First-principles data

## tetragonal CdKRbO₂ (space group I4mm)
PBEsol results
theoretical bandgap: 1.76 eV

## orthorhombic AlZnLa(010) slab (space group Pnma), 9.3 Å thick layer
r²SCAN+SOC results
density of states within about 0.2 eV of the Fermi energy: 0.536 states/eV per atom

## cubic V₃Ti (space group Fm3̄m)
OFR2 results
density of states within about 0.4 eV of the Fermi energy: 1.810 states/eV per atom

## monoclinic AgSrBaB₂S₆ (space group Cm)
TM results
heat of formation: -1.07 eV atom⁻¹